First-principles data

| formula | system | theory | local spin population from Voronoi analysis [electrons] |
|---|---|---|---|
| c-Si | H_i–Au_Si complex, charge -1, spin 1/2, about C1 symmetry, nucleus: Si with 4 Si at 2.36 to 2.37 Å, 7.72 Å from the atom with the most spin | r2SCAN on HSE06 geometries | 0.033 |